DFT results

zinc telluride (F-43m), under (111)[1-10] shear, all other stress components relaxed | r²SCAN | bond distance r_Zn–Te (bond with the largest elongation, shear strain 0%) 2.648 angstrom | bond distance r_Zn–Te (bond with the largest elongation, shear strain 1.4%) 2.648 angstrom | bond distance r_Zn–Te (bond with the largest elongation, shear strain 3.5%) 2.650 angstrom | bond distance r_Zn–Te (bond with the largest elongation, shear strain 7%) 2.654 angstrom | bond distance r_Zn–Te (bond with the largest elongation, shear strain 10.5%) 2.660 angstrom | bond distance r_Zn–Te (bond with the largest elongation, shear strain 14%) 2.669 angstrom